Computed values

Task: estimate the DFT-r2SCAN result for CrGaF6 [P3].
Answer: magnetic moment 0.38 μB per atom

Q: What does BEEF-vdW give for Pb2MnWO6 [C2/m, monoclinic] (up-up-down magnetic order)?
A: The magnetic moment is 0.17 μB per atom.

Q: What does DFT-PBEsol give for Cr2ZrTi2CO4 [Imm2, orthorhombic] (lattice parameters set to Cr2ZrTi2CN4 values)?
A: The magnetic moment is 0.37 μB per atom.

Task: estimate the DFT-r2SCAN result for RuMn2Al3 [P4/mmm].
Answer: magnetic moment 1.04 μB per atom